[r2SCAN] Sc₃GeN₂ [P6₃/mmc]: ΔEf = -1.7 eV atom⁻¹
[r2SCAN+rVV10] CdGaSbS [Pmn2₁]: calculated E_gap = 0.6 eV